compound & space group & system & functional & remark & result \\
\hline
Al$_{2}$Cu$_{4}$TiZn & P4/mmm & - & r2SCAN & - & density of electronic states g(E) within roughly 0.4 eV on either side of the Fermi level 0.389 states/eV per atom \\
A15 AuTi$_{3}$ & - & point defect Mn$_{\mathrm{Ti}}$, 1 of 24 replaced & HISS & doubtful: the cells may be in different spin or electronic states, so their differences needn't come from the stated change & density of electronic states g(E) within roughly 0.4 eV on either side of the Fermi level 0.360 states/eV per atom \\
Cu$_{3}$Sn & P6$_{3}$/mmc & point defect Co$_{\mathrm{Sn}}$, 1 of 6 replaced & PBEsol & - & density of electronic states g(E) within roughly 0.4 eV on either side of the Fermi level 0.414 states/eV per atom; spin polarization P close to the Fermi level -25.92 %; total magnetization of the cell 1.648 μB; maximum spin magnetic moment on a single atom 1.464 μB \\
L12 Al$_{3}$Ti & - & point defect Mg$_{\mathrm{Ti}}$, 1 of 8 replaced & MGGAC & - & density of electronic states g(E) within roughly 0.4 eV on either side of the Fermi level 0.487 states/eV per atom \\
Au$_{2}$Bi$_{3}$InPd$_{10}$ & Pmmm & - & PBEsol & doubtful & density of electronic states g(E) within roughly 0.4 eV on either side of the Fermi level 0.571 states/eV per atom \\
NbRu$_{4}$Y$_{3}$ & P4/mmm & - & GAM & - & density of electronic states g(E) within roughly 0.4 eV on either side of the Fermi level 0.617 states/eV per atom \\
Y2RuIr3Si4 & P-4m2 & - & r2SCAN & - & density of electronic states g(E) within roughly 0.4 eV on either side of the Fermi level 0.466 states/eV per atom \\
N$_{5}$TaW$_{4}$ & Cm & - & r2SCAN & - & density of electronic states g(E) within roughly 0.4 eV on either side of the Fermi level 0.447 states/eV per atom \\
As$_{2}$NbTi$_{2}$Zr & Cmcm & - & OFR2 & - & density of electronic states g(E) within roughly 0.4 eV on either side of the Fermi level 0.672 states/eV per atom \\
AlSr$_{2}$Zn$_{3}$ & P$\bar{6}$m2 & - & MS2 & - & density of electronic states g(E) within roughly 0.4 eV on either side of the Fermi level 0.645 states/eV per atom \\
In$_{5}$Ti$_{2}$ & P4/mbm & point defect Zr$_{\mathrm{Ti}}$, 25% Zr doping & SCAN+rVV10 & - & density of electronic states g(E) within roughly 0.4 eV on either side of the Fermi level 0.598 states/eV per atom \\
BiCu$_{6}$O$_{8}$ & Fm$\bar{3}$m & point defect Cu$_{\mathrm{i}}^{0}$, 30-atom supercell & r2SCAN & - & density of electronic states g(E) within roughly 0.4 eV on either side of the Fermi level 0.571 states/eV per atom \\
CoNi$_{2}$Sb & P4/mmm & point defect V$_{\mathrm{Co}}^{0}$, 32-atom supercell & r2SCAN & - & density of electronic states g(E) within roughly 0.4 eV on either side of the Fermi level 0.831 states/eV per atom \\
In4N2AsSb & Pmm2 & Te substituting for As, 1 in 4 & r2SCAN & - & density of electronic states g(E) within roughly 0.4 eV on either side of the Fermi level 0.211 states/eV per atom \\
Ag$_{6}$AlMg & P$\bar{6}$m2 & point defect N$_{\mathrm{i}}^{0}$, 24-atom supercell & LDA & - & density of electronic states g(E) within roughly 0.4 eV on either side of the Fermi level 0.278 states/eV per atom \\
Cr3C2 & R-3c & W substituting for Cr, 1 in 24 & PBEsol & - & density of electronic states g(E) within roughly 0.4 eV on either side of the Fermi level 1.010 states/eV per atom \\
W$_{2}$Zr & P6$_{3}$/mmc & - & r2SCAN & - & density of electronic states g(E) within roughly 0.4 eV on either side of the Fermi level 0.531 states/eV per atom; G$_{H}$ 87.89 GPa; polycrystalline Young's modulus (Hill) 232.8 GPa; elastic constant C$_{11}$ 358.0 GPa; elastic constant C$_{12}$ 154.8 GPa; elastic constant C$_{13}$ 155.4 GPa \\
Cu$_{2}$PtRh & P4/mmm & - & PBEsol & - & density of electronic states g(E) within roughly 0.4 eV on either side of the Fermi level 1.355 states/eV per atom \\
Re3P4 & P-1 & - & HISS & - & density of electronic states g(E) within roughly 0.4 eV on either side of the Fermi level 0.274 states/eV per atom \\
MoSiGe & I4mm & - & optB88-vdW & - & density of electronic states g(E) within roughly 0.4 eV on either side of the Fermi level 0.169 states/eV per atom \\
LaTa6Sn6 & P6/mmm & - & r²SCAN+SOC & - & density of electronic states g(E) within roughly 0.4 eV on either side of the Fermi level 0.337 states/eV per atom \\
CaCu$_{2}$Si & P6$_{3}$/mmc & point defect Ag$_{\mathrm{Cu}}$, 1 of 16 replaced & HSE06 & doubtful & density of electronic states g(E) within roughly 0.4 eV on either side of the Fermi level 0.246 states/eV per atom \\
CuGaO$_{6}$Sn$_{2}$ & R3 & point defect Hg$_{\mathrm{Ga}}$, 1 of 4 replaced & LDA & - & density of electronic states g(E) within roughly 0.4 eV on either side of the Fermi level 0.575 states/eV per atom \\
F$_{3}$Pd & R$\bar{3}$c & point defect V$_{\mathrm{Pd}}^{0}$, 32-atom supercell & PBEsol & - & density of electronic states g(E) within roughly 0.4 eV on either side of the Fermi level 0.822 states/eV per atom \\
PtS$_{3}$SnTe & Cm & point defect V$_{\mathrm{S}}^{0}$ (site 3 of 6), 24-atom supercell & rVV10 & - & density of electronic states g(E) within roughly 0.4 eV on either side of the Fermi level 0.229 states/eV per atom \\
Al$_{3}$CuNi$_{2}$ & P2$_{1}$/m & point defect V$_{\mathrm{Ni}}^{0}$ (site 1 of 2), 24-atom supercell & HSE06 & - & density of electronic states g(E) within roughly 0.4 eV on either side of the Fermi level 0.228 states/eV per atom \\
AuCuPt$_{4}$ & P4/mmm & point defect V$_{\mathrm{Au}}^{0}$, 24-atom supercell & PBEsol & - & density of electronic states g(E) within roughly 0.4 eV on either side of the Fermi level 1.153 states/eV per atom \\
AsHfMo & P31m & point defect V$_{\mathrm{Mo}}^{0}$, 27-atom supercell & PBEsol & - & density of electronic states g(E) within roughly 0.4 eV on either side of the Fermi level 0.498 states/eV per atom \\
BaSi$_{2}$ & P6/mmm & - & r²SCAN+SOC & - & density of electronic states g(E) within roughly 0.4 eV on either side of the Fermi level 0.520 states/eV per atom \\
HfN$_{4}$NbZr$_{2}$ & P4/mmm & point defect Ti$_{\mathrm{Zr}}$, 1 of 8 replaced & HSE06 & - & density of electronic states g(E) within roughly 0.4 eV on either side of the Fermi level 0.267 states/eV per atom \\
AlMo$_{8}$Ni$_{3}$Rh$_{4}$ & I4/mmm & - & r2SCAN & - & density of electronic states g(E) within roughly 0.4 eV on either side of the Fermi level 0.824 states/eV per atom; formation energy referenced to the P4/mmm phases of Mo$_{2}$RhAl and Mo$_{2}$RhNi 12.99 meV/atom \\
IrRuSnTi & I$\bar{4}$m2 & point defect Ru$_{\mathrm{Ti}}^{0}$, 32-atom supercell & r²SCAN-L & - & density of electronic states g(E) within roughly 0.4 eV on either side of the Fermi level 0.401 states/eV per atom \\